Computed values

Calculations on a C atom (bonded to H and 2 C) of intact adsorbed Pt(MeCp)Me3 on clean β-Si₃N₄(0001) surface (adsorbate coverage of 0.67 per nm²) with HSE06 ΔSCF on r²SCAN+rVV10 geometries (remark: its lab check passed, but had no case like this; the surface is metastable, as it has a lower form; partly dissociated, with a bond stretched by over 18%; at best metastable, as a reacted form is lower) yield a BE(C 1s) relative to E_vac of the surface prior to adsorption (single-line experimental calibration) of 290.08 eV.
With DFT-HSE06, we obtain for an O vacancy near the SiO₂/Al₀.₂₅Ga₀.₇₅N interface, polar faces of Al₀.₂₅Ga₀.₇₅N (depth 5.8 Å in a-SiO₂ from interface 2 with the N face (0001̄) of Al₀.₂₅Ga₀.₇₅N, site with 2 Si neighbours) (remark: one site in one model; a metastable level; a nearby site is lower; a lower state of another sort isn't counted; this method missed its lab check; includes rebonding) an optical (vertical) defect level for charge +1 → 0, referenced to the valence band edge of Al₀.₂₅Ga₀.₇₅N of 4.29 eV, a relaxation energy after the vertical transition from charge +1 to 0 of 3.11 eV and a mass-weighted displacement ΔQ between charge states +1 and 0 of 11.7 amu^½ Å.